Calculated properties

Formula; Space group; System; Method; Remark; Surface energy per unit area [J/m^2]
PdBi3 (110) surface; #204; -; r2SCAN; -; 0.5
ZnPSe2S (001) surface; #2; -; r2SCAN; -; 0.0
Si15C17 (201) surface; #111; -; r2SCAN; may be polar; 3.1
GeSi (11-20) surface; #164; -; r2SCAN; -; 1.2
Rh5Cu3Ga11 (11-20) surface; #160; -; r2SCAN; -; 1.2
La6PtGa2; P-62m; (10-10) surface; r2SCAN; -; 0.8
ScW2N4 (110) surface; #58; -; r2SCAN; -; 1.8
LaIr2InN (010) surface; #63; -; r2SCAN; -; 1.2